First-principles data

| formula | case | method | remark | net spin moment, q = +1 [μB] |
|---|---|---|---|---|
| Si vacancy with added 3 H near the interface of SiO2 on the polar faces of 4H-SiC | depth 3.2 Å in the 4H-SiC, SiO$_{2}$ on Si-face (0001), interface 1 | HSE | one site in one model | 0.00 |